Crystal & System & Functional & Remark & Result \\
\hline
amorphous In-Ga-Zn oxide (In:Ga:Zn = 1:2:1) & O atom (neighbours Ga at 1.84 Å (which has 4 O), Zn at 2.02 Å (4 O), In at 2.19 Å (6 O), In at 2.46 Å (5 O); 2.84 Å from the defect) at an O vacancy (charge +1; the missing O was bonded to 1 In, 1 Ga and 1 Zn; nearest metals In at 1.9 Å, Zn at 2.0 Å, Ga at 2.7 Å, Zn at 3.4 Å and Ga at 3.5 Å) & DFT-r2SCAN & a learned potential made the glass; it may ionize in a larger cell; this form is never the stable one in HSE06 & s-orbital spin population in the atom's PAW sphere 0.010 electrons; spin-up minus spin-down p occupancy of the atom's PAW sphere 0.049 electrons \\
amorphous Ga-Zn-O with Ga:Zn = 1:1 & Zn atom (neighbours O at 1.91, 1.92, 2.01 and 2.02 Å; nearest metal Ga at 2.94 Å; 3.72 Å from the defect) at an O vacancy holding one H (charge 0; as H on metal; the missing O was bonded to 2 Ga and 2 Zn; nearest metals Ga at 1.8 Å, Ga at 1.8 Å, Zn at 2.3 Å, Zn at 2.3 Å and Zn at 3.5 Å) & HSE06 on r2SCAN geometries & a learned potential made the glass; this form is never the stable one in HSE06 & s-orbital spin population in the atom's PAW sphere 0.003 electrons; spin-up minus spin-down p occupancy of the atom's PAW sphere 0.003 electrons; d-projected spin population within the atomic PAW sphere 0.001 electrons \\
a-InGaZnO (In:Ga:Zn = 1:4:1) & In atom (neighbours O at 2.15, 2.16, 2.17, 2.23, 2.26 and 2.34 Å; nearest metal Ga at 3.10 Å; 4.9 Å from the defect) at an O vacancy holding one H (charge 0; as H on metal; the missing O was bonded to 2 Ga and 1 Zn; nearest metals Ga at 1.7 Å, Ga at 2.0 Å, Zn at 2.2 Å, Ga at 3.3 Å and Ga at 3.3 Å) & LAK on r2SCAN geometries & a learned potential made the glass; it may ionize in a larger cell; this form is never the stable one in HSE06 & s-orbital spin population in the atom's PAW sphere 0.009 electrons; spin-up minus spin-down p occupancy of the atom's PAW sphere 0.002 electrons; d-projected spin population within the atomic PAW sphere 0.000 electrons \\
amorphous Ga-Zn-O with Ga:Zn = 1:5 & O atom (neighbours Zn at 1.96 Å (which has 4 O), Zn at 1.98 Å (4 O), Zn at 1.98 Å (4 O), Zn at 2.13 Å (4 O); 2.45 Å from the defect) with the most spin in its sphere at interstitial H (charge 0; as H on metal; nearest metals Zn at 1.7 Å, Zn at 1.7 Å, Ga at 2.9 Å, Zn at 3.0 Å and Zn at 3.1 Å) & LAK on r2SCAN geometries & a learned potential made the glass; the structure isn't a minimum in HSE06; this form is never the stable one in HSE06 & s-orbital spin population in the atom's PAW sphere 0.005 electrons; spin-up minus spin-down p occupancy of the atom's PAW sphere 0.150 electrons \\
reduced-density amorphous InGaZnO$_{4}$ (ρ = 5.24 g cm⁻³) & In atom (neighbours O at 2.03, 2.17, 2.25 and 2.33 Å; nearest metal In at 2.99 Å; 2.25 Å from the defect) with the most spin in its sphere at an O vacancy holding one H (charge 0; as H on metal; the missing O was bonded to 2 In and 2 Zn; nearest metals In at 1.8 Å, In at 2.2 Å, Zn at 2.3 Å, Zn at 2.5 Å and Ga at 4.0 Å) & HSE06 on r2SCAN geometries & a learned potential made the glass; this form is never the stable one in HSE06 & s-orbital spin population in the atom's PAW sphere 0.150 electrons; spin-up minus spin-down p occupancy of the atom's PAW sphere 0.062 electrons; d-projected spin population within the atomic PAW sphere 0.007 electrons \\
a-InGaZnO (In:Ga:Zn = 4:2:3) & O atom (neighbours Ga at 1.89 Å (which has 5 O), In at 2.15 Å (4 O), In at 2.22 Å (6 O); 3.09 Å from the defect) at an O vacancy (charge +1; the missing O was bonded to 1 In, 1 Ga and 1 Zn; nearest metals Ga at 1.7 Å, In at 2.0 Å, Zn at 2.3 Å, In at 3.2 Å and Zn at 3.4 Å) & LAK on r2SCAN geometries & a learned potential made the glass; this form is never the stable one in HSE06 & s-orbital spin population in the atom's PAW sphere 0.006 electrons; spin-up minus spin-down p occupancy of the atom's PAW sphere 0.088 electrons \\
amorphous Ga-Zn-O with Ga:Zn = 2:1 & O atom (neighbours Ga at 1.83 Å (which has 4 O), Ga at 1.86 Å (3 O), Zn at 2.07 Å (4 O); 2.73 Å from the defect) at an O vacancy (charge +1; the missing O was bonded to 3 Ga; nearest metals Ga at 1.6 Å, Ga at 1.9 Å, Ga at 2.2 Å, Zn at 3.4 Å and Ga at 3.5 Å) & DFT-r2SCAN & a learned potential made the glass; this form is never the stable one in HSE06 & s-orbital spin population in the atom's PAW sphere 0.004 electrons; spin-up minus spin-down p occupancy of the atom's PAW sphere 0.055 electrons \\
amorphous In-Zn oxide (In:Zn = 5:1) & In atom (neighbours O at 2.06, 2.10, 2.11 and 2.12 Å; H at 2.41 Å; nearest metal In at 3.48 Å; 2.41 Å from the defect) at an O vacancy holding two H (charge +1; as two H on metals; the missing O was bonded to 3 In; nearest metals In at 2.1 Å, In at 2.1 Å, In at 2.2 Å, Zn at 3.3 Å and Zn at 3.4 Å) & HSE06 on r2SCAN geometries & a learned potential made the glass; the structure isn't a minimum in HSE06; this form is never the stable one in HSE06 & s-orbital spin population in the atom's PAW sphere -0.005 electrons; spin-up minus spin-down p occupancy of the atom's PAW sphere -0.002 electrons; d-projected spin population within the atomic PAW sphere 0.005 electrons \\
amorphous In-Zn-O with In:Zn = 1:2 & In atom (neighbours O at 2.13, 2.14, 2.14, 2.21, 2.21 and 2.51 Å; nearest metal Zn at 3.14 Å; 4.32 Å from the defect) at interstitial H (charge 0; as H on metal; nearest metals Zn at 1.7 Å, Zn at 1.8 Å, Zn at 2.9 Å, In at 3.1 Å and Zn at 3.2 Å) & HSE06 on r2SCAN geometries & a learned potential made the glass; this form is never the stable one in HSE06 & s-orbital spin population in the atom's PAW sphere -0.002 electrons; spin-up minus spin-down p occupancy of the atom's PAW sphere -0.001 electrons; d-projected spin population within the atomic PAW sphere 0.000 electrons \\
amorphous In-Ga-Zn oxide (In:Ga:Zn = 3:1:2) & O atom (neighbours Ga at 1.80 Å (which has 4 O), Zn at 1.89 Å (3 O), Zn at 2.05 Å (4 O); 2.66 Å from the defect) at an O vacancy holding two H (charge +1; as two H on metals; the missing O was bonded to 2 In, 1 Ga and 1 Zn; nearest metals In at 2.1 Å, In at 2.1 Å, Ga at 2.3 Å, Zn at 2.8 Å and Ga at 3.3 Å) & DFT-r2SCAN & a learned potential made the glass; this form is never the stable one in HSE06 & s-orbital spin population in the atom's PAW sphere 0.003 electrons; spin-up minus spin-down p occupancy of the atom's PAW sphere 0.091 electrons \\
amorphous Ga-Zn-O with Ga:Zn = 5:1 & Ga atom (neighbours O at 1.86, 1.86, 1.88 and 1.89 Å; nearest metal Ga at 3.09 Å; 4.24 Å from the defect) at an O vacancy (charge +1; the missing O was bonded to 2 Ga and 2 Zn; nearest metals Ga at 1.8 Å, Zn at 2.0 Å, Zn at 2.2 Å, Ga at 2.3 Å and Ga at 3.2 Å) & DFT-r2SCAN & a learned potential made the glass; this form is never the stable one in HSE06 & s-orbital spin population in the atom's PAW sphere 0.004 electrons; spin-up minus spin-down p occupancy of the atom's PAW sphere 0.002 electrons; d-projected spin population within the atomic PAW sphere 0.001 electrons \\
a-InGaZnO (In:Ga:Zn = 1:1:4) & O atom (neighbours Ga at 1.85 Å (which has 3 O), Zn at 1.92 Å (4 O), In at 2.14 Å (6 O); 3.21 Å from the defect) at an O vacancy (charge +1; the missing O was bonded to 1 Ga and 2 Zn; nearest metals Zn at 1.8 Å, Ga at 1.9 Å, Zn at 2.3 Å, Zn at 3.5 Å and Zn at 3.6 Å) & LAK on r2SCAN geometries & a learned potential made the glass; this form is never the stable one in HSE06 & s-orbital spin population in the atom's PAW sphere 0.003 electrons; spin-up minus spin-down p occupancy of the atom's PAW sphere 0.055 electrons \\
amorphous In-Ga oxide (In:Ga = 1:5) & In atom (neighbours O at 2.09, 2.10, 2.18, 2.26 and 2.28 Å; nearest metal Ga at 2.92 Å; 2.17 Å from the defect) at an O vacancy (charge +1; the missing O was bonded to 1 In and 2 Ga; nearest metals Ga at 1.9 Å, In at 2.2 Å, Ga at 2.4 Å, Ga at 3.4 Å and Ga at 3.7 Å) & HSE06 on r2SCAN geometries & a learned potential made the glass; this form is never the stable one in HSE06 & s-orbital spin population in the atom's PAW sphere 0.029 electrons; spin-up minus spin-down p occupancy of the atom's PAW sphere 0.022 electrons; d-projected spin population within the atomic PAW sphere 0.007 electrons \\
amorphous In-Ga-O with In:Ga = 1:2 & In atom (neighbours O at 2.05, 2.12, 2.18, 2.21, 2.30 and 2.55 Å; nearest metal Ga at 3.15 Å; 5.31 Å from the defect) at an O vacancy holding one H (charge 0; as H on metal; the missing O was bonded to 1 In and 3 Ga; nearest metals Ga at 2.1 Å, In at 2.1 Å, Ga at 2.3 Å, Ga at 2.4 Å and Ga at 3.3 Å) & DFT-r2SCAN & a learned potential made the glass; this form is never the stable one in HSE06 & s-orbital spin population in the atom's PAW sphere 0.001 electrons; spin-up minus spin-down p occupancy of the atom's PAW sphere 0.001 electrons; d-projected spin population within the atomic PAW sphere 0.000 electrons \\
amorphous In-Ga-Zn oxide (In:Ga:Zn = 1:1:2) & Ga atom (neighbours O at 1.84, 1.87, 1.88 and 1.92 Å; H at 1.96 Å; nearest metal Ga at 2.80 Å; 1.96 Å from the defect) at interstitial H (charge 0; as H on metal; nearest metals Zn at 1.7 Å, Ga at 2.0 Å, Zn at 2.3 Å, Ga at 2.5 Å and Ga at 3.4 Å) & HSE06 on r2SCAN geometries & a learned potential made the glass; the structure isn't a minimum in HSE06; this form is never the stable one in HSE06 & s-orbital spin population in the atom's PAW sphere -0.008 electrons; spin-up minus spin-down p occupancy of the atom's PAW sphere -0.003 electrons; d-projected spin population within the atomic PAW sphere 0.017 electrons \\
a-InGaZnO (In:Ga:Zn = 1:3:2) & Zn atom (neighbours O at 1.92, 1.92 and 1.97 Å; H at 1.80 and 1.92 Å; nearest metal Zn at 2.94 Å; 1.8 Å from the defect) at an O vacancy holding two H (charge +1; as two H on metals; the missing O was bonded to 1 In, 1 Ga and 2 Zn; nearest metals Ga at 1.7 Å, Zn at 1.9 Å, Zn at 2.3 Å, In at 2.8 Å and Zn at 3.5 Å) & DFT-r2SCAN & a learned potential made the glass; this form is never the stable one in HSE06 & s-orbital spin population in the atom's PAW sphere -0.003 electrons; spin-up minus spin-down p occupancy of the atom's PAW sphere 0.013 electrons; d-projected spin population within the atomic PAW sphere 0.048 electrons \\
a-InGaZnO (In:Ga:Zn = 3:1:1) & O atom (neighbours Ga at 1.83 Å (which has 4 O), Zn at 2.05 Å (4 O), In at 2.15 Å (6 O); H at 2.27 Å; 2.27 Å from the defect) at interstitial H (charge 0; as H on metal; nearest metals In at 1.9 Å, Ga at 2.0 Å, Zn at 2.4 Å, In at 3.5 Å and Zn at 3.6 Å) & HSE06 on r2SCAN geometries & a learned potential made the glass; the structure isn't a minimum in HSE06; this form is never the stable one in HSE06 & s-orbital spin population in the atom's PAW sphere 0.003 electrons; spin-up minus spin-down p occupancy of the atom's PAW sphere 0.065 electrons \\